According to DFT-PBEsol, RbNaZn2Sb2 (space group P-3m1) has a bulk modulus of 27 GPa.
According to DFT-HSE06, CdZn2O3 (space group P3m1, no. 156) (remark: without LO-TO splitting) has a highest zone-center phonon frequency of 584 cm-1.
At the MS0 level, AgCu (space group P4/nmm, no. 129) (remark: doubtful: it relaxed to a cell whose proportions differ from the given one's by over 8%) shows a volume of 14.1 Å³/atom.
According to DFT-PBEsol, BAl3N2P2 (space group P3m1, no. 156) has a volume of 14.1 Å³/atom.
At the PET-OMat-S (machine-learned potential) level, CaPdZn (space group Imma, no. 74) (remark: without LO-TO splitting) shows a highest zone-center phonon frequency of 203 cm-1.
According to DFT-r2SCAN, Nb3Au (space group Pm-3n) (+1% biaxial strain in the (110) plane) has a density of states within about 0.2 eV of the Fermi level of 1.413 states/eV per atom, an energy relative to the unstrained cell of 2.825 meV/atom and a mean in-plane stress, positive in tension of 2.580 GPa.
According to r2SCAN+D3(BJ), SiF4 (space group I-43m, no. 217) (at 4 gigapascals) (remark: without LO-TO splitting) has a highest zone-center phonon frequency of 985 cm-1.
At the DFT-HSE06 level, Y2CoZnC (space group P4/mmm) shows a formation energy of -0.27 eV/atom.
At the DFT-HSE06 level, IrPd (space group P-6m2, no. 187) (remark: without LO-TO splitting) shows a highest zone-center phonon frequency of 206 cm-1.
At the LAK level, LiVTe2 (space group P63/mmc) shows a volume of 22.6 Å³/atom.
According to DFT-r2SCAN, Cs2MgH4 (space group I4/mmm, no. 139) (remark: without LO-TO splitting) has a highest zone-center phonon frequency of 1051 cm-1.
At the DFT-PBEsol level, BaCu2InS4 (space group I222, no. 23) (remark: doubtful) shows a phonon-limited resistivity at 300 K of 160.5 μΩ cm.